First-principles data

With PBEsol, we obtain for monoclinic PbSn<sub>4</sub>HgSe<sub>6</sub> (space group P2/m) a ΔE<sub>f</sub> of -0.4 eV atom⁻¹. With PBEsol, we obtain for cubic Ba<sub>2</sub>Os<sub>2</sub>O<sub>7</sub> (space group Fd-3m) a ΔE<sub>f</sub> of -1.7 eV atom⁻¹. With SevenNet-l3i5 (machine-learned potential), we obtain for tetragonal Sc<sub>7</sub>BiO<sub>4</sub>Se<sub>8</sub> (space group I4mm) a ΔE<sub>f</sub> of -2.0 eV atom⁻¹. Calculations on tetragonal AgLiMnAsTe<sub>4</sub> (space group I-4) with LAK (remark: doubtful: it includes the strain energy of another functional's geometry) yield a ΔE<sub>f</sub> of -0.3 eV atom⁻¹. With RPA@PBEsol, we obtain for orthorhombic TaMnIrNi (space group Pmmm) (remark: doubtful: it includes the strain energy of another functional's geometry) a ΔE<sub>f</sub> of -0.4 eV atom⁻¹. Calculations on NaBaCdSb (space group F-43m) with r2SCAN yield a ΔE<sub>f</sub> of -0.6 eV atom⁻¹. Calculations on NaTi2O4 (space group Fd-3m) with LAK (remark: doubtful: it includes the strain energy of another functional's geometry) yield a ΔE<sub>f</sub> of -3.1 eV atom⁻¹. With PBEsol, we obtain for RuCo4NiGa2 (space group R-3m) a ΔE<sub>f</sub> of -0.1 eV atom⁻¹. With SevenNet-0 (machine-learned potential), we obtain for rhombohedral Ba<sub>2</sub>CuO<sub>2</sub>F (space group R-3m) a ΔE<sub>f</sub> of -2.4 eV atom⁻¹. Calculations on γ′-U<sub>2</sub>Mo with MACE-MPA-0 (machine-learned potential) yield a ΔE<sub>f</sub> of 0.1 eV atom⁻¹. Calculations on hexagonal SrNiPdSi (space group P-6m2) with HSE06 (remark: doubtful: it includes the strain energy of another functional's geometry) yield a ΔE<sub>f</sub> of -0.6 eV atom⁻¹. With AM05, we obtain for tetragonal LiCd<sub>2</sub>AlTe<sub>4</sub> (space group I-42m) a ΔE<sub>f</sub> of -0.5 eV atom⁻¹.